Calculated properties

Q: What does vdW-DF-cx give for RuS4Sr2 (space group #139)?
A: The atomic volume is 22.3 A^3/atom.

Task: estimate the HSE06 result for Al4Pt3Ru (space group #123).
Answer: formation energy -1.10 eV/atom